Computed values

Crystal  Case  Functional  Remark  Defect level (+1/0) above E<sub>V</sub> of a-Si<sub>3</sub>N<sub>4</sub> [eV]
Si dangling bond (backed by two N and one O) with added S near the interface of SiO2 on Si3N4  0.7 Å from interface 2 on the amorphous Si<sub>3</sub>N<sub>4</sub> side  HISS  one site in one model; a lower structure may be missing; the passivant also bonds to other atoms; a nearby site is lower; a lower state of another sort isn't counted; the same calculation in HSE06 missed its lab check  0.25